First-principles data

Q: What does PBEsol give for rhombohedral GaAlNP [R3m, No. 160] (under biaxial strain of +0.5% in the (0001) plane)?
A: The elastic strain energy is 0.503 meV atom⁻¹ and the mean in-plane stress (negative in compression) is 1.068 GPa.

Task: estimate the MS1 result for cubic magnesium titanium oxide (Mg$_{6}$TiO$_{8}$) [Fm-3m, No. 225] (-1.5% [001] uniaxial strain).
Answer: elastic strain energy 1.596 meV atom⁻¹ and uniaxial stress (+ tensile, − compressive) -3.275 GPa

Q: What does MACE-MPA-0 (machine-learned potential) give for tetragonal copper aluminum selenide (CuAlSe$_{2}$) [P4$_{2}$/m, No. 84] (+2.25% equibiaxial strain in (001), other strain components zero)?
A: The elastic strain energy is 1.395 meV atom⁻¹ and the mean in-plane stress (negative in compression) is 0.323 GPa.

Q: What does PBEsol give for orthorhombic Cs$_{3}$H$_{2}$F [Immm, No. 71] (+1.5% equibiaxial strain in (001), other strain components zero)?
A: The elastic strain energy is 1.285 meV atom⁻¹ and the mean in-plane stress (negative in compression) is 0.461 GPa.